clean α-Al2O3(0001) surface, surface Al atom (bonded to 3 O, and to N of the adsorbate; 0.4 Å above the adsorbate-free surface's top heavy atom) beside intact adsorbed SiMe3(NHSiMe3), surface coverage 0.73 nm⁻²
functional: r2SCAN+rVV10
bond length Al-O: 1.73 Å
bond length Al-N (to the adsorbate): 2.04 Å